Within HSE, the tin cadmium selenide SnCdSe2 (#186) is found to have a calculated minimum vertical band gap of 0.817 eV.
Within GGA-PBEsol, In2Al3As5 (Imm2) is found to have an average volume per atom of 24.8 Å³ per atom.
ordered Mg0.5Cd0.5Sc4Zr (#139) (-0.8% biaxial strain in the (110) plane) was studied in DFT-LDA, where its DOS near E_F (about ±0.4 eV) equals 1.454 states/eV per atom.
Within r²SCAN, the magnesium mercury zinc selenide Mg2HgZn3Se6 (#156) is found to have a CBM effective mass of 0.12 m0.
Within r2SCAN+D4, AuPS2 (#6) (+1% biaxial strain in the (100) plane) is found to have an E_strained − E_unstrained of 1.702 meV/atom and a mean in-plane stress σ_∥ (positive = tensile) of 1.214 GPa.
Within DFT-LDA, CuAu-ordered AgInS2 is found to have a lowest zone-centre optic mode frequency (negative when imaginary) of 42.24 cm-1.
AgCuAl2O4 (P-6m2) (+1% biaxial strain in the (0001) plane) was studied in GGA-PBEsol, where its average volume per atom equals 10.6 Å³ per atom.
Li2AgPSe2S2 (#42) was studied in DFT-LDA (remark: doubtful: it includes the strain energy of another functional's geometry), where its mixing enthalpy with respect to I-42m Li2AgPS4 and I-42m Li2AgPSe4 equals 5.449 meV/atom.